Computed values

[r2SCAN] KNaAl2Si2O8 [P1]: electronic contribution to the dielectric constant = 2.37, frequency of the lowest-lying optical mode = 53 cm^-1, top of the phonon spectrum at Γ with the LO–TO correction applied = 1108 cm^-1, Pekar factor 1/ε∞ − 1/ε_0 = 0.277
[r2SCAN] Li2Ca(O2)2 [Pnnm]: electronic contribution to the dielectric constant = 2.86, frequency of the lowest-lying optic mode at the zone centre = 93 cm^-1, top of the phonon spectrum at Γ with the LO–TO correction applied = 909 cm^-1